Calculated properties

| Crystal | System | Method | Remark | Lattice parameter in the armchair direction [angstrom] | Lattice parameter in the zigzag direction [angstrom] | Separation of the two outermost atomic planes [angstrom] | Polar metal displacement (armchair direction) [angstrom] | 2D polarisation P_∥ parallel to the layer [pC/m] | Effective charge from the dipole moment per metal atom divided by its polar displacement [e] |
|---|---|---|---|---|---|---|---|---|---|
| monolayer SnSe in the SnS structure | +4% zigzag strain, transverse lattice parameter fixed, optimized from a polar starting geometry | DFT (PBEsol) | not checked against measurements; the polar form is unstable; another form is lower than the polar one | 4.236 | 4.407 | 2.68 | 0.133 | 112 | 4.9 |
| SnS monolayer (SnS structure type) | armchair strain: +4%, zigzag axis: fixed, ions relaxed, initial structure: polar | r2SCAN meta-GGA | not checked against measurements | 4.664 | 3.946 | 2.91 | 0.609 | 419 | 4.0 |